Crystal, Symmetry, System, Functional, E_vac − E_VBM [eV]
ZnSrAsF(102), P4/nmm, "terminated by ZnF over As, from the bulk band edges", HSE, 3.9
CrBeCe3S7(10-11), P63, "terminated by S over half a plane of S and Cr, from the bulk band edges", r²SCAN, 5.2
LiMo3O16P3(010), P-1, "terminated by 2 O (out of 3 O) over O, O (out of 3 O) and 2 P, from the bulk band edges", r2SCAN+U, 9.0
W2BiAgO8(112), I-4, "terminated by O over O, from the bulk band edges", HSE, 7.9
Ge5Te4S(100), Imm2, "terminated by Ge5Te4S over Ge5Te4S, from the bulk band edges", r2SCAN+rVV10, 4.5
Cd4TeSe3, Pmm2, "(010) surface, ending in CdSe over CdTe, from the bulk band edges", r2SCAN+rVV10, 5.6
AlCuTeSe(110), I212121, "terminated by CuAlTe2 over CuAlSe2, from the bulk band edges", r²SCAN, 5.2
palmierite-type V2Sr3O8(01-15), -, "terminated by O over 2 O, from the bulk band edges", HSE, 7.8
WSr3O6(110), C2/m, "terminated by half a plane of Sr over O, from the bulk band edges", HSE, 4.4
C12H8Hg2I4N6(11-1), P-1, "terminated by H (out of CH3) over CH2 (out of CH3) and 2 C, from the bulk band edges", HSE, 6.3
GaSr3N3(10-10), P63/m, "terminated by Sr over N and Sr, from the bulk band edges", HSE, 3.4
Mg2Cd3TeS4, I-4m2, "(1110) surface, ending in CdS over Mg, from the bulk band edges", r2SCAN+rVV10, 5.5
ScAgBaTe3(100), P21/m, "terminated by Ag over Te, from the bulk band edges", r2SCAN+rVV10, 4.5
monoclinic NbFeO4(001), P2/c, "terminated by 2 O over FeNb, from the bulk band edges", r2SCAN+U, 7.3
In2GeSe4(110), C2/m, "terminated by half a plane of Ge over Se, from the bulk band edges", HSE, 5.1
C16H36Ag2N4O5, C2, "(20-1) surface, ending in H over H and CH5N, from the bulk band edges", r2SCAN+rVV10, 4.7
cubic K2SiF6(331), -, "terminated by 2 F over KF, from the bulk band edges", r²SCAN, 8.9
LuBiO3, C2/c, "(111) surface, ending in half a plane of O over Bi, from the bulk band edges", HSE, 6.2
RhSiTe, P21/c, "(100) surface, ending in Te over Rh, from the bulk band edges", HSE, 5.4
Ru3TiBa4O12(01-12), R-3m, "terminated by BaO over BaO2, from the bulk band edges", HSE, 3.6
Sn3P2O8(10-2), P21/c, "terminated by O over O and 2 Sn, from the bulk band edges", r²SCAN, 6.3
KNaCuSi4O10, P-1, "(010) surface, ending in O over O, from the bulk band edges", HSE, 6.3
SnGeSe2(110), Pmc21, "terminated by Se over Se and SnGe, from the bulk band edges", r2SCAN+rVV10, 5.2
ScYO3(10-11), P63/mmc, "terminated by half a plane of Y over 2 O, from the bulk band edges", r²SCAN, 4.9